Simulation summary

Compound	Symmetry	System	Method	DOS within ~0.4 eV of EF [states/eV per atom]
V4W5	No. 139	neutral antisite W on the vanadium sublattice, 27-atom supercell	HISS	0.608
MoVS3Se	No. 6	-	LDA	0.567